First-principles data

tetragonal CuO (space group P4_2/mmc, tetragonal), bromine replacing oxygen, 1 of 16 replaced by optB86b-vdW → DOS near E_F (about ±0.4 eV) 0.569 states/eV per atom
trigonal VCo2NiSi5 (space group P3m1, trigonal) by SevenNet-0 (machine-learned potential) → minimum optical phonon frequency ω_min at the Γ point (imaginary modes negative) 52.59 cm⁻¹
(1 1 0) cubic Li2CdSb surface (space group Fm-3m, cubic), film thickness 4.7 Å by DFT (PBEsol) → E_vac − E_F 3.6 eV
rhombohedral ordered In0.75Ga0.25Se (space group R3m, rhombohedral), neutral vacant selenium site (site 3 of 4), calculated in a cell of 32 atoms by HSE06+D3(BJ) → calculated maximum gap around the Fermi energy 0.811 eV, calculated energy of the lowest unoccupied state relative to the highest occupied state 0.811 eV
(1 1 0) tetragonal TaW4Ir5 surface (space group P4/mmm, tetragonal), film thickness 7.8 Å by HSE06 hybrid DFT → DOS near E_F (about ±0.2 eV) 0.654 states/eV per atom
Mg2MnI6, neutral vacant manganese site in a sheet, relative to the pure elements, supercell of 36 atoms by HSE06 hybrid DFT (remark: doubtful: it includes the strain energy of another functional's geometry) → E_form 5.2 eV
(1 1 0) monoclinic Hf4NiGe4 surface (space group C2/m, monoclinic), film thickness 3.5 Å by r2SCAN meta-GGA → DOS near E_F (about ±0.2 eV) 0.786 states/eV per atom
tetragonal ordered PbS0.25Se0.5Te0.25 (space group P4/mmm, tetragonal) by r2SCAN+rVV10 → hole effective mass m_h* harmonically averaged over directions 0.133 m_0
monoclinic V2Pd2AgAu (space group C2, monoclinic) by r2SCAN meta-GGA (remark: doubtful) → calculated electronic band gap 0.0 eV
cubic ZrAu2Ga (space group Fm-3m, cubic) by PBEsol+SOC (remark: without LO-TO splitting) → highest optical phonon frequency at Γ 144 cm⁻¹
monoclinic ScAlNb2O8 (space group Cm, monoclinic), neutral interstitial niobium, calculated in a cell of 36 atoms by r2SCAN meta-GGA → largest host-atom relaxation distance 0.681 Å
tetragonal ordered Mg0.2Hg0.8O (space group I4/m, tetragonal) by optPBE-vdW → V/N 15 Å3/atom
tetragonal MgZrSb (space group I4/mmm, tetragonal) by MS-B86bl → DOS near E_F (about ±0.2 eV) 0.461 states/eV per atom
rhombohedral YZnPS (space group R-3m, rhombohedral), sheet, 1L by HSE06+D3 → calculated smallest valence-to-conduction band gap at the same k-point 2.029 eV, hole effective mass m_h* harmonically averaged over directions 0.224 m_0
tetragonal Cu2ZnAlTe4 (space group I-42m, tetragonal), sulfur replacing tellurium, 1 of 16 replaced by HSE06 hybrid DFT → DOS near E_F (about ±0.4 eV) 0.367 states/eV per atom
tetragonal LaPd4Se2 (space group P4_2/mnm, tetragonal), barium replacing lanthanum, 1 of 4 replaced by PET-MAD-S 1.6 (machine-learned potential) → substitution energy E_sub 0.7 eV
(0 1 0) monoclinic InAl2P3 surface (space group Cc, monoclinic), film thickness 11.9 Å by HSE06 hybrid DFT → VBM depth below vacuum 6.0 eV
orthorhombic ordered CaRh2In0.5Ga1.5 (space group C222, orthorhombic), lanthanum replacing calcium, 1 of 6 replaced by HSE06 hybrid DFT → substitution energy E_sub -0.8 eV
hexagonal Ba5Ga5Si (space group P-6m2, hexagonal), neutral interstitial silicon, relative to the pure elements, supercell of 33 atoms by PET-MAD-S 1.6 (machine-learned potential) → E_form 0.2 eV
tetragonal ZrTa2Ir9 (space group P4/mmm, tetragonal), neutral vacant tantalum site, relative to the pure elements, supercell of 24 atoms by r2SCAN+SOC → E_form 5.7 eV
Ca4Mg (space group P-421c), (110) surface, 14.9 Å film by HSE06 hybrid DFT → E_vac − E_F 2.8 eV
monoclinic ordered Ga0.375Al0.625As (space group Cm, monoclinic), neutral antisite arsenic on the gallium sublattice (site 2 of 2), relative to the pure elements, supercell of 64 atoms by DFT (PBEsol) → E_form 2.0 eV
TiSn2PtSe8 (space group P1), neutral Sn vacancy (site 2 of 2), 24-atom cell by rev-vdW-DF2 → DOS near E_F (about ±0.4 eV) 0.293 states/eV per atom
Mg2SeI2, sheet by vdW-DF3-opt1 → VBM depth below vacuum 6.3 eV